## neutral Cr atom interacting with a neutral Sb atom in vacuum, lowest-energy electronic solution found, head-on encounter, energy as E_CM
scalar-relativistic Hartree-Fock results
remark: not checked against measurements
distance of closest approach r_0 at E = 1 eV: 2.257 Å
distance of closest approach r_0 at E = 3 eV: 2.044 Å
distance of closest approach r_0 at E = 10 eV: 1.743 Å
distance of closest approach r_0 at E = 30 eV: 1.442 Å
distance of closest approach r_0 at E = 100 eV: 1.140 Å
distance of closest approach r_0 at E = 300 eV: 0.864 Å

## amorphous Ta₂O₅ surface bearing 4.7 OH groups per nm², reaction [C6H6N]* + HfCl4 → Cl* + [C6H6N]HfCl3 at a full inhibitor layer of aniline (bound by aniline + OH* → C6H6N* + H2O; 3.9 per nm²), less one molecule per cell,, in-plane cell area 1.27 nm²
rev-vdW-DF2//r2SCAN+rVV10 results
remark: not checked against measurements; one patch of a glass that a learned potential made; the slab has a lower form
reaction energy including product desorption, relative to the separated reactants: 0.67 eV

## an adatom of Ti on free-standing monolayer 2H-MoTe2
hybrid DFT (HSE06) results
remark: the same atoms are lower as another defect; such sites, shapes and spins missed their lab check
net magnetic moment from spin at q = +2: 2 μ_B
nearest-neighbor Ti–Te distance in charge state +2: 2.73 Å
Ti height above the top atomic layer in charge state +2: 1.68 Å
net atomic charge of Ti from Bader analysis, charge state +2: 1.24 e
net magnetic moment from spin at q = +1: 3 μ_B
nearest-neighbor Ti–Te distance in charge state +1: 2.82 Å

## bare tungsten(110), reaction MoCl5 → MoCl4* + Cl* at a full inhibitor layer of butylphosphonic acid (bound by BuPO3H2 → PC4H10O3* + ½ H2; 5.4 per nm²), A = 1.48 nm², P = 10 Pa
transition-state theory on rev-vdW-DF2//r2SCAN+rVV10 results
remark: not checked against measurements; a by-product's leaving isn't counted; a product has no bond to the surface, and might desorb; an unconfirmed saddle; each molecule is taken to wait as the bound ion; other bonds change too; the adsorbed precursor is ionized, so this holds only at about one per cell; the product can fall back, so it assumes a further step that takes 1 s; with estimated vibrations
log10 of the site-normalized net reaction rate in s⁻¹ at 250 °C, with competing channels neglected: -6.9
log10 of the site-normalized net reaction rate in s⁻¹ at 400 °C, with competing channels neglected: -6.6
log10 of the site-normalized net reaction rate in s⁻¹ at 550 °C, with competing channels neglected: -7.9

## neutral He atom interacting with a neutral Ir atom in vacuum, pair potential normalized to the Coulomb repulsion of the bare nuclei, lowest electronic state obtained
scalar-relativistic r2SCAN results
remark: not checked against measurements; lacks spin-orbit coupling, which matters here
screening function at r = 0.6 Å: 0.0381
screening function at r = 0.7 Å: 0.0255
screening function at r = 0.8 Å: 0.0171
screening function at r = 0.9 Å: 0.0114
screening function at r = 1 Å: 0.00737
screening function at r = 1.1 Å: 0.00468

## C_O point defect in a-Al₂O₃ sandwiched by Mo(110) contacts, in a-Al₂O₃, 7.9 Å from the outermost atomic plane of the electrode at interface 1, coordinated by 3 Al, 8.9×10¹³ cm⁻²
hybrid DFT (HSE06) results
remark: one site in one model; includes another atom's leaving its site; includes a wider rearrangement of the stack; not checked against measurements
defect formation energy at the Fermi energy of the electrode relative to graphite and O₂ molecules: 7.60 eV

## reaction CoCp(CO)2* → Co(cyclo[CCHCHCHCH])(CO)2* + H* on Si-terminated CoSi2(111) precovered with 1.3 Co(Cp) per nm², slab cell with a surface area of 1.49 nm²
RPBE//rev-vdW-DF2 results
remark: this method puts whole depositions too far uphill; an adsorbed state may be short-lived
reaction energy relative to isolated adsorbed species, without coadsorbate interactions: 0.01 eV

## aqueous scission of the silicon–oxygen bond in SiF₃-OSiF₃ (a molecular model for SiO₂) by HF in the presence of H₃O⁺, 3 extra explicit H2O, [preassociated etchant] = 1 M, associative mechanism
PBE0-D3(BJ)/SMD//B3LYP-D4 results
remark: this method missed its lab check; the change with temperature is unreliable; rough, as its top isn't a saddle
log10(k_Eyring/s⁻¹) per bond at 80 °C with 1 mol/L pre-associated etchant: 4.2

## B20 CoSi (space group P213), r2SCAN structure
r2SCAN + Boltzmann transport with a constant relaxation time results
remark: this method missed its lab check on Hall coefficients for a constant mean free path; may not be converged
initial slope dρ_H/dB of the ordinary Hall resistivity at 295 K (negative if electron-like): -93.2 ×10⁻¹⁰ m³/C

## In-Ga-Zn oxide (amorphous, 1:2:1 metal atomic ratio), O atom (bonded to 2 In, 1 Ga and 1 Zn; to 1 In, 1 Ga and 1 Zn without the defect; 3.11 Å from the defect) at interstitial H (charge -1; as a hydroxyl; nearest metals Zn at 2.3 Å, Ga at 2.4 Å, Zn at 2.9 Å, In at 2.9 Å and Ga at 3.0 Å)
HSE06 on r2SCAN geometries results
remark: such values missed their lab check; a learned potential made the glass; metals trap two of the electrons, and in HSE06 such forms are almost never as stable as charge +1; includes a lasting rearrangement of the glass
C_Q(¹⁷O): 4.23 MHz

## InGaZnO₄ (amorphous), Zn atom (bonded to 4 O; to 5 O without the defect; 2.29 Å from the defect) at an O vacancy holding one H (charge +1; as H on metal; the missing O was bonded to 1 In, 1 Ga and 2 Zn; nearest metals Zn at 2.1 Å, Ga at 2.1 Å, In at 2.1 Å, Zn at 2.3 Å and Zn at 3.3 Å)
DFT (r2SCAN) results
remark: not checked against measurements; a learned potential made the glass; without the cell's charged background, about 0.2 eV higher per unit of positive charge; with the core hole its sign may differ
initial-state ΔBE(Zn 1s) vs. the Zn mean in the defect-free film: -0.21 eV
initial-state Zn 1s core-level binding energy shift relative to the same atom in the defect-free structure: 0.21 eV

## orthorhombic Ni₅Ga₃Sn₂ (space group Cmcm), r²SCAN meta-GGA geometry, axes labelled b, c, a from longest to shortest
r2SCAN + Boltzmann transport with a constant mean free path results
remark: this method missed its lab check; so anisotropic that a polycrystal's value can lie far from the mean
single-band carrier concentration at 295 K from the absolute value of the mean R_H: 4.99 ×10²² cm⁻³
Hall mobility μ_H at 295 K per nanometer of mean free path: 0.949 cm² V⁻¹ s⁻¹

## the reaction CH3CH(CH2)CH2* → CH3C(CH2)CH2* + H* on Al/Ir-terminated IrAl(110)
harmonic transition-state theory on rev-vdW-DF2 results
remark: this method missed its lab check on barriers
lg(k_fwd/s⁻¹) at 200 °C: 5.1
lg(k_fwd/s⁻¹) at 300 °C: 6.3
lg(k_fwd/s⁻¹) at 400 °C: 7.2
300 °C reverse rate constant per site at unit coverages, log10(k/s⁻¹): -0.2

## neutral Zr atom interacting with a neutral I atom in vacuum, lowest state found, referenced to the free atoms
scalar-relativistic LDA results
remark: not checked against measurements
V(r = 2.4 Å): -3.955 eV

## amorphous gallium zinc oxide with an atomic Ga:Zn ratio of 1:5, O atom (bonded to 1 Ga and 2 Zn at 1.83 to 1.98 Å) (the lower in coupling of 2 such), non-defective cell, melt-quench realization 2
LAK on r2SCAN geometries results
remark: such values missed their lab check; a learned potential made the glass
C_Q(¹⁷O): -4.05 MHz

## gas-phase formation of MoO₂(HCOO)Cl and HCl from MoO₂Cl₂ and HCOOH by protonolysis
PW6B95-D3(BJ)//ωB97X-D3(BJ) results
remark: the same calculation in ωB97M-V missed its lab check on transition metals' reaction enthalpies
enthalpy change of the reaction at 298 K: 25.6 kJ mol⁻¹

## an isolated pair of neutral Co and In atoms, lowest electronic state found, head-on collision, by centre-of-mass energy
scalar-relativistic MP2 results
remark: not checked against measurements
distance of closest approach r_0 at E = 100 eV: 1.094 Å
distance of closest approach r_0 at E = 300 eV: 0.847 Å

## gas-phase reaction AlCl3 + H2S → AlCl2(SH) + HCl
transition-state theory on CCSD(T)//ωB97M-V results
remark: not checked against measurements; the saddle lies below the separated products; the barrier from the reactants' complex may be much higher
log10 of the effective first-order rate constant in s⁻¹ for 100 Pa of coreactant at 200 °C: 0.5
log10 of the effective first-order rate constant in s⁻¹ for 100 Pa of coreactant at 300 °C: 1.0
log10 of the effective first-order rate constant in s⁻¹ for 100 Pa of coreactant at 400 °C: 1.3

## clean TiC(100), MoCl5 adsorbed, A = 1.21 nm², P = 10 Pa
transition-state theory on optB88-vdW//r2SCAN+rVV10 results
remark: not checked against measurements
log10(θ) at adsorption-desorption equilibrium for the intact molecule, 250 °C, reactions ignored: 0.0

## bcc Mo(001) / bcc W(001) junction, stacking listed from the bottom, up to 0.3% strain, close-packed rows aligned
DFT (r2SCAN) results
remark: an idealized interface
vertical distance between the facing atomic planes of Mo below and W above: 1.58 Å
d_min(Mo–W) across the lower Mo/upper W interface: 2.74 Å

## an isolated pair of neutral S and Re atoms, lowest electronic state found, relative to the separate atoms
scalar-relativistic CCSD(T) results
remark: not checked against measurements; lacks spin-orbit coupling, which matters here
V(r = 1.6 Å): 3.418 eV
V(r = 1.8 Å): -1.695 eV
V(r = 2 Å): -3.203 eV

## gaseous TiBr3
PBE0-D3(BJ) results
distance from the central Ti to the ligand Br atom: 2.337 Å
IAO partial charge of the central Ti atom: 1.10 e
Bader charge of the central Ti atom: 1.71 e

## In-Ga-Zn oxide (amorphous, 2:1:3 metal atomic ratio), In atom (bonded to 6 O; 2.80 Å from the defect) at interstitial H (charge -1; as a hydroxyl; nearest metals In at 2.5 Å, Zn at 2.7 Å, In at 2.8 Å, In at 2.8 Å and In at 3.1 Å)
DFT (r2SCAN) results
remark: not checked against measurements; a learned potential made the glass; it may ionize in a larger cell; metals trap two of the electrons, and in HSE06 such forms are almost never as stable as charge +1; includes a lasting rearrangement of the glass; without the cell's charged background, about 0.2 eV higher per unit of positive charge; with the core hole its sign may differ
initial-state ΔBE(In 1s) vs. the In mean in the defect-free film: 0.11 eV
initial-state In 1s core-level binding energy shift relative to the same atom in the defect-free structure: 0.05 eV

## hexagonal TaN (space group P6̄m2), WC-type crystal, [101̄0] tensile test, cell otherwise free to relax
RPBE results
remark: the same calculation in r2SCAN missed its lab check
tensile σ_ideal (first true-stress peak): 58.0 GPa